Calculated properties

* free pair of neutral rubidium and silver atoms, lowest electronic state found, relative to the separate atoms: scalar-relativistic CCSD(T) (remark: not checked against measurements) two-body interaction energy at 0.45 Å separation 3531.5 eV, two-body interaction energy at 0.5 Å separation 2546.4 eV, two-body interaction energy at 0.6 Å separation 1439.7 eV, two-body interaction energy at 0.7 Å separation 869.7 eV, two-body interaction energy at 0.8 Å separation 532.1 eV, two-body interaction energy at 0.9 Å separation 323.6 eV
* wet-etch step in which HF in water breaks the Ga-Sb bond of the GaSb cluster model Ga(OH)2(H2O)-SbH2, 3 further explicit waters, etchant at 1 mol/L, a second alternative to the lowest path found, a path on which the metal first binds the new group: ωB97M-V/SMD//B3LYP-D4 (remark: this method missed its lab check; the metal has fewer neighbors than in many solids, so may react far more easily than its film; the metal may hold too few waters; ωB97M-V's barriers on metals are below measured ones) ΔG‡(25 °C, largest rise from reactants or any earlier minimum) 126.9 kJ/mol
* GaN:Ca (layered hexagonal, planarity enforced, Ca = 6.25% of cations, compensating V_N = 2.08% of N sites), stress-free, one quasi-random Ga45Ca3N47 cell: r²SCAN+rVV10 average Bader charge of Ga 1.68 e, average Bader charge of Ca 1.43 e, average Bader charge of N -1.70 e
* N on O's site in amorphous In-Ga-Zn oxide (In:Ga:Zn = 1:2:1), charge -1, as a nitride ion, with N bonded to Ga at 1.90 Å, Ga at 1.93 Å, Zn at 2.02 Å, Ga at 2.20 Å: r²SCAN (remark: a learned potential made the glass) largest harmonic vibrational wavenumber with only the defect atoms free to move 658 1/cm, atoms-in-molecules (AIM) charge on that nitrogen atom -1.57 e